Calculated properties

crystal, symmetry, case, theory, result
Hf2PdH2, I4/mmm, -, r²SCAN, magnetic moment per atom 0.00 Bohr magnetons per atom
rhombohedral MgZnO2, "R-3m, #166", -, r²SCAN, density ρ 5.31 g/cc; atomization energy per atom 4.47 eV atom⁻¹
Ba in GaN, -, -, VASP (PBE+U), defect level above the VBM 1.216 eV; log₁₀ Cp -9.07 cm³/s; temperature position of the DLTS peak 579 K; photoluminescence (PL) transition energy 1.60 eV
orthorhombic BaSrHgTe3, "Pnma, #62", -, r2SCAN+rVV10, density ρ 6.24 g/cc; formation energy ΔEcp relative to the most competing phases 52 meV atom⁻¹; atomization energy per atom 3.46 eV atom⁻¹
orthorhombic CuSe3I, "Pmna, #53", hydrogen interstitial (H_i), "the study of a defect (r2SCAN+rVV10, against HSE06's band edges)", mid-gap defect formation energy in the most favourable chemical-potential limit 1.50 eV
monoclinic Ta3Nb2Sb4, "Cm, #8", -, PBE, density ρ 10.48 g/cc; formation energy ΔEcp relative to the most competing phases 13 meV atom⁻¹; atomization energy per atom 5.67 eV atom⁻¹; Fermi-level density of states 0.45 per eV per atom
trigonal KLi3O2, "P31m, #157", -, r2SCAN+rVV10, magnetic moment per atom 0.00 Bohr magnetons per atom
orthorhombic PaRu, "Cmcm, #63", -, PBE, mean atomic volume 20.8 A^3/atom